Simulation summary

Mg₅Fe₃H₂₀ (space group I-4) by r2SCAN (remark: with a line 76% as strong at 2103 cm⁻¹) → wavenumber of the most intense Raman band in the region above 50 cm⁻¹ 2020 cm-1